amorphous Si3N4 with 4.3 NH2 and 4.3 NH per nm², carrying the product of Ru(tmm)(CO)3 → Ru(tmm)(CO)2* + CO, reaction Ru(tmm)(CO)2* + H2 → Ru(tmm)(CO)2(H2) (which leaves the surface), 1.16 nm² cell, gas at 10 Pa by transition-state theory on r2SCAN+rVV10 (remark: not checked against measurements; a higher saddle may lie on the way; its edge-sharing tetrahedra may be unusually reactive; one patch of a glass that a learned potential made; the slab has a lower form) → Arrhenius activation energy of the reaction from the adsorbed state at 250 °C 0.98 eV, log10 of the forward prefactor in s⁻¹ at 250 °C, with the adsorbed state as the initial state 12.8, log10 of the forward rate constant from the adsorbed state (s⁻¹) at 250 °C 3.4, base-10 logarithm of the reverse rate coefficient in s⁻¹ at 250 °C 6.7, log10 of the probability of reaction per gas-surface collision at 250 °C -9.7
gaseous GaMe(OCH2CF3), name: methyl(2,2,2-trifluoroethoxo)gallium by ωB97M-V//ωB97X-D3(BJ) (remark: not checked against measurements) → AEA 1.87 eV
gaseous Hf(vinyl)Cl3⁻, doublet, anion of: trichloro(vinyl)hafnium by ωB97X-D3(BJ) → Hf–C interatomic distance (central atom to ligand) 2.234 angstrom, Hf–Cl interatomic distance (central atom to ligand) 2.427 angstrom, smallest C–Hf–Cl bond angle 94 degrees, largest C–Hf–Cl bond angle 130 degrees, Cl-Hf-Cl bond angle (min.) 101 degrees, widest angle at hafnium between two Hf–Cl bonds 141 degrees
unmodified HfO₂(1̄11) in the monoclinic phase, ordered monolayer of the sulfonic acid C12H26O3S (R-SO3H → RSO3* + H*, R = dodecyl, H* on a surface anion), 2.29 molecules per nm², 1 per cell by optB88-vdW on rev-vdW-DF2 geometries (remark: not checked against measurements) → energy of reaction per attached molecule starting from the unfunctionalised substrate and the gas (negative if downhill) -4.59 eV